Within r²SCAN, Ga3Zr8Si5Te8 (Pm) is found to have a net magnetic moment μ of 0.00 Bohr magnetons per atom.
Within r²SCAN, Sc3Zr5Ga2C5Br (R3m) is found to have a net magnetic moment μ of 0.00 Bohr magnetons per atom.
Cs3Mo2N5 (I41) was studied in r²SCAN, where its net magnetic moment μ equals 0.00 Bohr magnetons per atom.
LiAgRe2O8 (I-4) was studied in r²SCAN, where its net magnetic moment μ equals 0.00 Bohr magnetons per atom.
Within r²SCAN, K2HfO3 (Cmcm) is found to have a net magnetic moment μ of 0.00 Bohr magnetons per atom.
Within r²SCAN, Zr3TeO8 (P1) is found to have a net magnetic moment μ of 0.00 Bohr magnetons per atom.
Within r2SCAN+rVV10, CsPt3Ga4 (R-3m) is found to have a net magnetic moment μ of 0.00 Bohr magnetons per atom.
SrInSnBr5 (P21/c) was studied in r2SCAN+rVV10, where its net magnetic moment μ equals 0.00 Bohr magnetons per atom.
Within r²SCAN, Ti3W2Pt2C4 (R-3m) is found to have a net magnetic moment μ of 0.00 Bohr magnetons per atom.
Within r²SCAN, LaGaTe2 (R-3m) is found to have a net magnetic moment μ of 0.00 Bohr magnetons per atom.
NH4Mo6S12·3NH3 (Pc) was studied in r2SCAN+rVV10, where its net magnetic moment μ equals 0.00 Bohr magnetons per atom.
Within r²SCAN, W8CuSi15 (P4mm) is found to have a net magnetic moment μ of 0.00 Bohr magnetons per atom.